First-principles data

| Formula | Space group | Case | Theory | Shortest Y–C bond length, q = -1 [angstrom] | Y displacement from the ideal lattice site, charge state -1 [angstrom] |
|---|---|---|---|---|---|
| C | Fd-3m | Y on C's site | HSE06 | 1.95 | 0.11 |